Calculated properties

## Cs4NpCl7 (C2/m)
r2SCAN+rVV10 results
electron density of states mass: 18 m_e
effective density of conduction states at 300 K: 1.9e+21 per cm³
distance to the next conduction band of its spin: 0.06 eV
hole density of states mass: 15 m_e
effective density of valence states at 300 K: 1.4e+21 per cm³
distance to the next valence band of its spin: 0.15 eV